DFT results

crystal & symmetry & case & theory & remark & ¹⁷⁷Hf Fermi contact hyperfine interaction [MHz] & dipolar ¹⁷⁷Hf hyperfine coupling constant T (A∥ = a_iso + 2T) [MHz] \\
\hline
HfO2 & Pca21 & C on O's site next to F on O's site, charge +2, spin 1/2, on the O site with 3 Hf at a mean 2.10 Å and the O site with 3 Hf at a mean 2.10 Å, about C1 symmetry, nucleus: Hf with 6 O at 2.04 to 2.26 Å and 1 C at 2.47 Å, 2.47 Å from the atom with the most spin & DD-PBE0 on HSE06 geometries & the electron may be partly the host's own; the isotropic part lacks core polarization & 102 & 8.91 \\